Simulation summary

* the transition state of the gas-phase protolysis HfCl4 + CH3SH → Hf(CH3S)Cl3 + HCl, singlet path: ωB97X-D3(BJ) r_Hf–Cl (breaking bond) 2.74 angstrom, order of the breaking hafnium-chlorine bond from Mayer analysis 0.42, r_H–S (breaking bond) 1.86 angstrom, order of the breaking hydrogen-sulfur bond from Mayer analysis 0.27, Hf-S distance (forming bond) 2.50 angstrom, MBO(Hf···S) for the bond being formed 0.88